According to r2SCAN, the Ga vacancy at the Ga core of the Lomer edge dislocation in GaAs (F-43m) (Burgers vector 1/2⟨110⟩, line along ⟨110⟩, glide plane (001), core structure: 5/7 ring, one defect per 16.0 Å of line) (remark: the crystal between the cell's cores is strongly sheared; a neighbour fills the vacancy at the core or in the bulk) has a distance of the lowest-energy site from the dislocation core centre, charge state +3 of 3.5 angstrom. According to LAK on r2SCAN geometries, an O atom (bonded to 1 In, 1 Ga and 2 Zn; 3.58 Å from the defect) at interstitial H (charge +1; as a hydroxyl; nearest metals Zn at 2.5 Å, In at 2.5 Å, Ga at 2.7 Å, In at 2.7 Å and In at 2.9 Å) in amorphous In-Ga-Zn oxide (In:Ga:Zn = 2:1:1) (remark: such values missed their lab check; a learned potential made the glass; includes a lasting rearrangement of the glass; the sign means little, as η is near 1) has a ¹⁷O QCC (C_Q) of 3.48 MHz. According to transition-state theory on RPBE with r2SCAN+rVV10's prefactor, a single Ag adatom at a square-microfacet (A-type) step on the Al(111) surface (remark: the same calculation in r2SCAN+rVV10 missed its lab check on barriers; only a scale, as the barrier is under 3 kT) has a jump rate per path over the step edge to the lower terrace at 100 °C of 1.2e+11 s⁻¹, a jump rate per path over the step edge to the lower terrace at 250 °C of 2.6e+11 s⁻¹ and a jump rate per path over the step edge to the lower terrace at 400 °C of 3.8e+11 s⁻¹. According to HSE06-D3(BJ)//r2SCAN+rVV10, the reaction PH2* → PH* + H* (decomposition of an adsorbed fragment; the group's H moves to a surface Sb atom that is three or more bonds from its site, and its P atom bonds to a surface Ga atom that is two bonds from its site) at two bonded surface atoms (Ga-PH2 and Sb-H) on GaSb (110) surface, otherwise clean (1.58 nm² supercell) (remark: r2SCAN+rVV10 missed its lab check on barriers; the surface rearranged as it relaxed) has an activation energy of 1.81 eV and a reverse reaction barrier of 0.18 eV. At the rev-vdW-DF2//r2SCAN+rVV10 level, the reaction O(surface) + H2S(g) → S(surface) + H2O(g) on (001) surface of anatase TiO₂, initially bare, after O→S exchange of 5.5 per square nanometre (1.28 nm² supercell) (remark: not checked against measurements; the starting surface has a lower form) shows an avg. reaction energy, initial coverage 3.1 nm⁻², final coverage as stated of 0.07 eV. At the ωB97M-V without VV10//ωB97X-D3(BJ) level, gaseous Co(acac)(CO) (name: (acetylacetonato)(carbonyl)cobalt) (remark: not checked against measurements) shows an average static electronic dipole polarizability of 17.1 Å^3. According to rev-vdW-DF2, the reaction Si2Cl6* → 2 SiCl3* on Si-terminated NbSi2(10-12) precovered with 5.2 Br per nm² (1.53 nm² cell) (remark: this method missed its lab check on clean surfaces' barriers; the barrier may be too low, as DFT didn't follow the whole path) has a transition-state energy referenced to the vapor-phase reactant of 0.97 eV. At the HSE06 on r2SCAN geometries level, an O atom (neighbours Ga at 1.87 Å (which has 4 O), Zn at 2.01 Å (5 O), In at 2.16 Å (5 O); 2.61 Å from the defect) at interstitial H (charge -1; as H on metal; nearest metals Zn at 1.6 Å, Ga at 1.8 Å, In at 2.8 Å, In at 3.1 Å and In at 3.3 Å) in non-crystalline In–Ga–Zn oxide with [In]:[Ga]:[Zn] = 2:1:2 (remark: such values missed their lab check; a learned potential made the glass; usually not the lowest form at this charge) shows a ¹⁷O QCC (C_Q) of -4.77 MHz and an electric field gradient asymmetry parameter of 0.87.